Computed values

r2SCAN run on MgCdPtO4 (No. 74) finished: volume = 12.1 Å³/atom
r2SCAN+rVV10 run on CsTmZrSe4 (No. 2) finished: density = 5.06 g/cm³, energy above competing phases = -14 meV/atom